DFT results

With r2SCAN+rVV10, we obtain for C3H18N3Na3O9S3 (space group R-3) an average Bader charge of Na of 0.89 e, an average Bader charge of C of 0.87 e, an average Bader charge of O of -1.26 e, an average Bader charge of N of -1.30 e, an average Bader charge of H of 0.60 e and an average Bader charge of S of -0.30 e.